DFT results

Compound & Space group & Case & Theory & Remark & Result \\
\hline
H–Lu pair (neutral atoms, isolated) & - & lowest state identified, atoms colliding head-on, vs. initial relative kinetic energy & scalar-relativistic r2SCAN & not checked against measurements & internuclear separation at closest approach for E = 1000 eV 0.2205 Å; internuclear separation at closest approach for E = 3000 eV 0.1266 Å \\
clean (-111)-oriented monoclinic HfO2 surface & - & C atom (in C5H7O2; bonded to 3 H and C; one of 2 alike) of reacted acetylacetone (enol) (split into C5H7O2 (on Hf) and H (on O)), 0.76 nm⁻² coverage & PBEsol ΔSCF on r2SCAN+rVV10 geometries & its lab check passed, but had no case like this; other products may be lower & carbon 1s ionisation energy referred to the adsorbate-free surface's vacuum level after calibration against a single measured line 290.22 eV \\
solute C atom at the [1-10] symmetric tilt CSL boundary Σ27(115) in fcc Cu & - & one segregated atom for every 1.00 nm² of boundary & r2SCAN & this method missed its lab check & minimum segregation energy over all sites, relative to an interstitial site in bulk Cu (negative if bound) -0.55 eV \\
gas-phase dissociative ionization e⁻ + SiMe(OMe)2 → Si(OMe)2 + CH3⁺ + 2 e⁻ & - & - & PBE0-D3(BJ)//ωB97X-D3(BJ) & not checked against measurements & thermochemical onset at 0 K 11.81 eV \\
α-cristobalite SiO2(101) with 4.9 single silanols per nm² & - & C atom (in C12H15Hf; bonded to 3 C and Hf; one of 2 alike) of the adsorbed product of the step O-Hf(MeCp)2(OMe)* → O-HfH(MeCp)2* + H2C=O (earlier: Hf(MeCp)2Me(OMe) binds at O-H and loses Me as CH4), coverage 0.61 per nm² & r2SCAN ΔSCF on r2SCAN+rVV10 geometries & not checked against measurements; the product may have lower forms & core-level C 1s binding-energy shift (relative to C bonded to 3 C and Hf in gaseous Hf(MeCp)2Me(OMe)) 0.56 eV; initial-state part of the C 1s shift (relative to C bonded to 3 C and Hf in gaseous Hf(MeCp)2Me(OMe)) 1.05 eV; final-state (screening) part of the C 1s shift (relative to C bonded to 3 C and Hf in gaseous Hf(MeCp)2Me(OMe)) -0.49 eV \\
the transition state of the gas-phase reaction Hf(CH3O)(MeCp)2(CH3) + SiH3OH → Hf(OSiH3)(CH3O)(MeCp)2 + CH4 & - & singlet path; second reactant: a molecular model of a lone silanol, in its smallest model; surface modeled: silica & ωB97X-D3(BJ) & - & length of the breaking Hf–C bond 2.53 Å; Mayer bond order of the breaking Hf–C bond 0.72; length of the breaking H–O bond 1.11 Å; Mayer bond order of the breaking H–O bond 0.50; r(Hf–O) for the bond being formed 2.16 Å; Mayer bond order of the forming Hf-O bond 0.63 \\
Al at the (11-21)[1-100] symmetric tilt grain boundary of hcp Ru & - & solute in place of a boundary-plane Ru atom, 1 per 0.84 nm² & r2SCAN & this method missed its lab check & impurity segregation energy with respect to the substitutional position in bulk Ru (negative = attractive) -0.52 eV \\
WCl* + H* → W* + HCl* on tetragonal WSi2 (112), Si-terminated surface & - & - & RPBE//rev-vdW-DF2 & only an estimate, as no saddle converged; the top lies below the separated reactants or products & activation energy relative to the separately adsorbed reactants 2.80 eV \\
surface dissociation step H2(ad) → 2 H(ad) on iridium(111) with a pre-existing silicon coverage of 16.5 atoms per nm² & - & surface cell area 1.03 nm² & rev-vdW-DF2 & this method missed its lab check on clean surfaces' barriers; the layer has a lower arrangement that the search missed; the layer is metastable & activation energy of the reverse reaction from the separately adsorbed products 1.81 eV; ETS − E(gas-phase reactant) 0.63 eV \\
TiP-type ZrAs & - & crystal structure from r2SCAN & r2SCAN + Boltzmann transport with a constant mean free path & not checked against measurements & three-axis average of the transverse orbital MR at a field-mean free path product of 100 T nm 4.0 %; three-axis average of the transverse orbital MR at a field-mean free path product of 1000 T nm 99 %; longitudinal orbital MR ratio [ρ(B) − ρ(0)]/ρ(0) at Bℓ = 100 T nm, three-axis mean 2.2 %; longitudinal orbital MR ratio [ρ(B) − ρ(0)]/ρ(0) at Bℓ = 1000 T nm, three-axis mean 34 % \\
gaseous Rh(EtCp) & - & - & ωB97X-D3(BJ) & - & electric dipole moment 1.50 D \\
fully strained (unrelaxed in-plane) epitaxial Ir layer on Pt(110) & - & - & r2SCAN+rVV10 & - & film strain from lattice mismatch, own FCC (110) reference (+ = tensile, − = compressive) 2.4 % \\
reaction Mo(acac)* + O* → Mo* + CH3C(O)2CHC(CH3)O* on Mo(110) & - & acac: acetylacetonate & harmonic transition-state theory on rev-vdW-DF2 & this method missed its lab check on barriers; only an estimate, as no saddle converged & 200 °C forward rate constant per site at unit coverages, log10(k/s⁻¹) -2.0; 300 °C forward rate constant per site at unit coverages, log10(k/s⁻¹) 0.5; 400 °C forward rate constant per site at unit coverages, log10(k/s⁻¹) 2.3; 300 °C reverse rate constant per site at unit coverages, log10(k/s⁻¹) 11.5 \\
Al & Fm-3m & Se_Al at the ISF on the (111) plane & r2SCAN (VASP) & - & Q_Bader(Se), site nearest the fault plane -1.5 e; distance from Se on the site closest to the fault plane to its nearest Al neighbor 2.777 Å; off-site shift Δr(Se) at the site closest to the fault 0.15 Å; selenium Bader net charge away from the fault (bulk-like site) -1.5 e; distance from Se to its nearest Al neighbor in the bulk-like region far from the fault 2.854 Å; off-center displacement of Se far from the fault 0.01 Å \\
a-InGaZnO (In:Ga:Zn = 3:1:2) & - & Zn atom (neighbours O at 1.93, 1.97 and 1.98 Å; nearest metal In at 3.01 Å; 1.7 Å from the defect) at an O vacancy (charge +1; the missing O was bonded to 3 In and 1 Zn; nearest metals Zn at 1.7 Å, In at 2.1 Å, In at 2.4 Å, In at 2.7 Å and In at 3.4 Å) & HSE06 on r2SCAN geometries & a learned potential made the glass; it may ionize in a larger cell; this form is never the stable one in HSE06 & Ns↑ − Ns↓ in the atom's PAW sphere 0.020 electrons; p component of the local spin magnetization in the PAW sphere 0.025 electrons; net spin of d character in the atom's projector augmented-wave sphere 0.011 electrons \\
Al–ligand bond scission in Al(CH3CH(CH2)CH3)Cl* yielding AlCl* and CH3CH(CH2)CH3* on the Al/Ni-terminated (110) surface of NiAl & - & - & rev-vdW-DF2 & this method missed its lab check & energy barrier for the surface reaction from the adsorbed initial state 0.72 eV \\
CoSi2 & Fm-3m & Ru on Co's site, rich limits set by the pure elements or spontaneous vacancies, ignoring other compounds & PBEsol on r2SCAN geometries & not checked against measurements & defect formation energy of dissolved Ru, Co-rich chemical potentials, bulk Ru reference 1.01 eV; defect formation energy of dissolved Ru, Si-rich chemical potentials, bulk Ru reference -0.72 eV \\
wurtzite-type Al0.83Sc0.17N with charge-balanced vacancy concentrations of 4.17% on the cation sublattice and 4.17% on the N sublattice & - & zero pressure, one Al38Sc8N46 SQS, single-domain state & LDA & - & 33 component of the piezoelectric stress tensor e 2.39 C m⁻²; 31 component of the piezoelectric stress tensor e -0.81 C m⁻²; 15 component of the piezoelectric stress tensor e -0.29 C m⁻²; e31,f piezoelectric coefficient of a substrate-clamped film -2.21 C m⁻² \\
the gas-phase dissociative ionization e⁻ + SiH2(NMe3) → SiH2 + NMe3⁺ + 2 e⁻ & - & - & B2GP-PLYP-D3(BJ)//ωB97X-D3(BJ) & not checked against measurements & thermochemical onset at 0 K 9.11 eV \\
amorphous InGaZnO4 & - & Zn atom (bonded to 4 O; 3.13 Å from the defect) at an O vacancy (charge 0; the missing O was bonded to 3 In and 1 Zn; nearest metals In at 1.5 Å, In at 2.0 Å, In at 2.4 Å, Zn at 2.5 Å and Zn at 3.1 Å) & HSE06 on r2SCAN geometries & such values missed their lab check; a learned potential made the glass & ⁶⁷Zn quadrupole coupling constant (C_Q) -17.2 MHz \\
cubic SrTiO3 & Pm-3m & interstitial Mg, in the growth that favours it most, with chemical potentials relative to the elements of -0.56 eV for Mg & r2SCAN with HSE06 band edges + a hydrogenic model with r2SCAN's band mass & a lower state may be missing; not checked against measurements & defect formation energy of the +1 charge state for EF at the valence band edge 0.36 eV; defect formation energy of the 0 charge state for EF at the valence band edge 3.69 eV \\
vacancy-compensated Al-doped Hf0.5Zr0.5O2 (monoclinic, P21/c) with 12.5% Al on cation sites and 3.12% vacancies on O sites & - & in-plane lattice fixed to the polar phase's (001) plane at +2% biaxial strain, most stable orientation of this phase, one Hf14Zr14Al4O62 special quasirandom structure & HSE06 on r2SCAN+rVV10 geometries & not checked against measurements & theoretical band-gap energy (counting any defect levels) 5.4 eV \\
zinc-blende ZnSe & - & Zr dopant on a Zn site (Zr_{Zn}) & r2SCAN with HSE06 band edges & a further charge may be stable & highest stable charge state 2 e; lowest stable charge state q 0.00 e \\
4H-SiC & - & C interstitial (C_{i}), 4H polytype, charge +1, spin 1/2, about C1 symmetry, nucleus: C with 4 Si at 1.84 to 1.89 Å, 2.79 Å from the atom with the most spin & r2SCAN on HSE06 geometries & - & spin-up minus spin-down electron count in the atom's Voronoi cell 0.036 electrons \\